DFT results

| Crystal | System | Functional | Remark | log10 of the site-normalized net reaction rate in s⁻¹ at 150 °C, with competing channels neglected | log10 of the site-normalized net reaction rate in s⁻¹ at 250 °C, with competing channels neglected | log10 of the site-normalized net reaction rate in s⁻¹ at 350 °C, with competing channels neglected |
|---|---|---|---|---|---|---|
| amorphous SiO2 with 4.1 OH per nm² | reaction O-H* + Zr(NMe2)4 → O-Zr(NMe2)3* + HNMe2 (Zr(NMe2)4 = tetrakis(dimethylamido)zirconium) at a full inhibitor layer of bis(dimethylamino)dimethylsilane (bound by SiMe2(NMe2)2 + H* → SiC4H12N* + C2H7N; 2.1 per nm²), 1.45 nm² cell, gas at 10 Pa | transition-state theory on ωB97M-V//r2SCAN+rVV10 | not checked against measurements; one patch of a glass that a learned potential made; the slab has a lower form; with estimated vibrations | -1.4 | -2.1 | -2.6 |